Simulation summary

[r2SCAN+rVV10] Ga2AsSe4 [P4/nnc]: field gradient Vzz (As) = -16.9 ×10²¹ V/m², field gradient's asymmetry (As) = 0.00, quadrupole coupling size (As) = 127 MHz, highest NQR line (As) = 63.4 MHz, field gradient Vzz (Se) = -12.0 ×10²¹ V/m², field gradient's asymmetry (Se) = 0.39
[r2SCAN+rVV10] ordered Mg0.25Cd0.75Cl2 [R-3m]: field gradient Vzz (Mg) = 0.21 ×10²¹ V/m², field gradient's asymmetry (Mg) = 0.00, quadrupole coupling size (Mg) = 1.00 MHz, highest NQR line (Mg) = 0.301 MHz, field gradient Vzz (Cd) = 2.46 ×10²¹ V/m², field gradient's asymmetry (Cd) = 0.18
[r2SCAN] Co4Hf2Si4Zr [Immm]: field gradient Vzz (Hf) = -7.32 ×10²¹ V/m², field gradient's asymmetry (Hf) = 0.96, quadrupole coupling size (Hf) = 596 MHz, highest NQR line (Hf) = 115 MHz, field gradient Vzz (Zr) = -2.94 ×10²¹ V/m², field gradient's asymmetry (Zr) = 0.00
[r2SCAN+U+rVV10] AgF2Ni [R-3m]: field gradient Vzz (Ag) = 3.75 ×10²¹ V/m², field gradient's asymmetry (Ag) = 0.00, field gradient Vzz (Ni) = 0.29 ×10²¹ V/m², field gradient's asymmetry (Ni) = 0.00, quadrupole coupling size (Ni) = 1.12 MHz, highest NQR line (Ni) = 0.560 MHz
[r2SCAN] Co3Ni3Te8 [R-3m]: field gradient Vzz (Co) = -2.65 ×10²¹ V/m², field gradient's asymmetry (Co) = 0.14, quadrupole coupling size (Co) = 26.9 MHz, highest NQR line (Co) = 5.75 MHz
[r2SCAN] Cr3Ni [Cmmm]: field gradient Vzz (Ni) = 1.77 ×10²¹ V/m², field gradient's asymmetry (Ni) = 0.47, quadrupole coupling size (Ni) = 6.93 MHz, highest NQR line (Ni) = 3.59 MHz
[r2SCAN] MgVSn4 [I4/mcm]: field gradient Vzz (Mg) = -1.45 ×10²¹ V/m², field gradient's asymmetry (Mg) = 0.00, quadrupole coupling size (Mg) = 6.99 MHz, highest NQR line (Mg) = 2.10 MHz, field gradient Vzz (V) = 0.59 ×10²¹ V/m², field gradient's asymmetry (V) = 0.00
[r2SCAN] HfRh2Au [P4/mmm]: field gradient Vzz (Hf) = -2.32 ×10²¹ V/m², field gradient's asymmetry (Hf) = 0.00, quadrupole coupling size (Hf) = 189 MHz, highest NQR line (Hf) = 40.5 MHz, field gradient Vzz (Rh) = -5.11 ×10²¹ V/m², field gradient's asymmetry (Rh) = 0.20